Simulation summary

Q: What does r2SCAN give for Pd3 Sc1 Y2 (P-3m1, #164)?
A: The calculated band gap is 0.0 eV.

Task: estimate the r²SCAN+U+rVV10 result for F2 I2 Ni1 (Cmmm, #65).
Answer: colour CIELAB (L*) 70, colour CIELAB (a*) -5, colour CIELAB (b*) -4 and colour CIELAB (C*) 7